Calculated properties

| Compound | Space group | Theory | Result |
|---|---|---|---|
| La₂Mo₂O₇ | Pnnm, no. 58 | r2SCAN+U | bulk modulus 136 GPa |
| Ba12Sr4Ti15GeO48 | Cm | r2SCANh | calculated band gap 3.5 eV |